Simulation summary

compound & symmetry & case & method & remark & result \\
\hline
Ga$_{2}$Mn$_{2}$Se$_{5}$ & P$\bar{3}$m1 & - & r2SCAN+rVV10 & may be too low, without LO-TO splitting & phonon cut-off frequency ν$_{max}$ 318 cm⁻¹ \\
fresnoite (TiBa$_{2}$Si$_{2}$O$_{8}$) & - & mobile electrons & HSE06+SOC & - & Seebeck coefficient α for a doping density of 1e+18/cm³ at 900 K -758 μV/K; Seebeck coefficient α for a doping density of 1e+19/cm³ at 900 K -560 μV/K; Seebeck coefficient α for a doping density of 1e+20/cm³ at 900 K -361 μV/K; Seebeck coefficient α for a doping density of 1e+21/cm³ at 900 K -157 μV/K \\
ScGe & Cmcm & - & r²SCAN & - & phonon cut-off frequency ν$_{max}$ 276 cm⁻¹; average phonon frequency ⟨ω⟩ 186 cm⁻¹; Debye temperature from the first moment of the phonon density of states 357 K; maximum phonon gap 0 cm⁻¹; zero-point vibrational energy (ZPVE) 34.7 meV atom⁻¹; c$_{V}$(298 K) 0.395 J/(g K) \\
cation-ordered wurtzite WZn$_{3}$N$_{4}$ & - & - & r²SCAN & - & Zn RMS displacement per axis at 0 K 0.042 Å; W RMS displacement per axis at 0 K 0.026 Å; N RMS displacement per axis at 0 K 0.052 Å \\